First-principles data

## H-covered Si(100)-p(2×1) with all dimers doubly occupied (one H per dimer Si), N atom (in C6H18N3Sn; bonded to 2 C and Sn; one of 3 alike) of reacted Sn(NMe2)4 (split into C6H18N3Sn (on Si) and C2H6N (on Si)), coverage 0.85 per nm²
PBEsol ΔSCF on r²SCAN+rVV10 geometries results
remark: its lab check passed, but had no case like this; other products may be lower
N 1s binding energy (referenced to the vacuum level of the adsorbate-free surface, calibrated to one measured line): 402.46 eV

## B in place of one Co atom 0.9 Å below the Co/Si-terminated CoSi(100) surface, B relaxes off the site
BEEF-vdW on rescaled rev-vdW-DF2 geometries results
remark: the same calculation in rev-vdW-DF2 missed its lab check on pure metals; the clean slab may be magnetic
substitution energy of B for Co (B referenced to gas-phase BH₃ minus 3/2 H₂, Co to ferromagnetic bulk Co): 1.55 eV